{"compound": "bare ruthenium(0001)", "system": "tris(acetylacetonato)rhodium adsorbed on a full inhibitor layer of aniline (bound by aniline → C6H6N* + ½ H2; 1.9 per nm²), less one molecule per cell,, cell footprint 1.57 nm²", "method": "r²SCAN+rVV10", "shortest adsorbate–surface O–Ru distance (O of the adsorbate, Ru of the surface) [Å]": 2.14, "shortest adsorbate–surface C–Ru distance (C of the adsorbate, Ru of the surface) [Å]": 2.13, "height of the precursor's Rh relative to the undisturbed layer's topmost non-H atom [Å]": 1.3, "net molecular charge in the adsorbed state (Bader partitioning) [e]": -0.99}